First-principles data

Ta$_3$Nb$_2$C$_5$ [#8] / PBEsol / E$_f$ -0.2 eV atom⁻¹
In$_2$Ga$_2$SSe$_3$, two-dimensional structure, +4.8% biaxial strain in its plane / HSE06@PBE / calculated energy gap 1.4 eV
Sr$_2$Zn$_3$As$_2$O$_2$ [#139] / r²SCAN / E$_f$ -1.5 eV atom⁻¹
Mg$_4$Se$_3$Te [#8] / PBEsol / volumetric mass density 3.444 g/cm3 / mean nearest-neighbour (NN) spacing 2.597 Å / a-axis length 15.74 Å / lattice parameter b 4.308 Å / c-axis length 7.445 Å / lattice parameter β (conventional cell) 118.1 °
Pt$_3$Ir$_5$Si$_4$ [#156], on the lattice of Pt3Ni5Si4 / PBEsol / density of electronic states g(E) within roughly 0.4 eV on either side of the Fermi level 0.395 states/eV per atom
Li$_2$MnGe$_2$ [#74] / PBE / V/N 16 Å^3/atom
BiSbS3, sheet / LDA / VBM depth below vacuum 6.2 eV
ScInN$_2$ [#31], +1.6% uniaxial strain along [001] / r²SCAN / lowest zone-center optical phonon frequency (negative if imaginary) 97.06 1/cm / mean clamped-ion dielectric constant 6.369 / n$_∞$ (orientational average) 2.524
rutile hafnium(IV) oxide, +1% uniaxial strain along [110] / PBEsol / lowest zone-center optical phonon frequency (negative if imaginary) 96.48 1/cm / mean clamped-ion dielectric constant 4.717 / n$_∞$ (orientational average) 2.172; vs measured: unstrained HfO2 (phase not stated): electronic permittivity = 4 (from refractive index squared), refractive index = 1.95 (infrared)
Ge$_4$Si [#74], -1.5% biaxial strain in the (001) plane / GFN1-xTB (tight binding) / elastic strain energy 3.836 meV atom⁻¹ / average in-plane stress (σ$_{xx}$ + σ$_{yy}$)/2 (tensile > 0) -1.754 GPa
ZrVSi$_2$ [#47], on the lattice of TiVSi2 / PET-MAD-S 1.6 (machine-learned potential) / lowest zone-center optical phonon frequency (negative if imaginary) -129.6 1/cm
lanthanum orthoborate [#62] / PBE / calculated E$_g$ (direct) 4.843 eV